Calculated properties

## clean monoclinic HfO₂(001) slab, surface Hf atom (bonded to 6 O and H; 1.0 Å below the adsorbate-free surface's top heavy atom) beside reacted Si2H6 (split into H5Si2 (on Hf and O) and H (on Hf)), surface coverage 0.95 nm⁻²
HSE06 ΔSCF on r2SCAN+rVV10 geometries results
remark: its lab check passed, but had no case like this; the surface is metastable, as it has a lower form; its calibration, in a metal, may not carry over; other products may be lower; less sure for a transition metal in a compound
Hf 4f7/2 binding energy (referenced to the vacuum level of the adsorbate-free surface, calibrated to one measured line): 21.87 eV